Computed values

## rhombohedral Al3In2P2As3 (R3m), under 4 GPa
GFN1-xTB (tight binding) results
remark: without LO-TO splitting
top optical phonon: 458 cm-1